[hybrid DFT (HSE06)] PtInF6 (P-1), neutral In vacancy, 32-atom cell: density of states within about 0.4 eV of the Fermi level = 0.155 states/eV per atom